Calculated properties

The complex formed by a single vacancy and a hydrogen interstitial (V_Si–H_i) in Si-I (most stable geometry for each charge state) was studied in DFT (r2SCAN) (remark: the spin is unsure), where its Ω_rel for q = -1 with EF at the valence-band maximum equals -7.2 Å³, its relaxation volume (charge state -1, electron reservoir at the CBM) equals -4.4 Å³, its gradient of formation energy against tensile biaxial strain, (001) plane, charge -1, p-type limit (EF at VBM) equals 55 meV/%, its strain derivative of the defect formation energy for uniaxial stress along [110] (tensile strain positive), charge state -1, EF at the VBM, minimum over defect orientations equals -2 meV/% and its strain coefficient of the formation energy (tension positive) for uniaxial loading along [110] with free lateral relaxation, most positive over orientations, charge -1, Fermi level at EV equals 53 meV/%.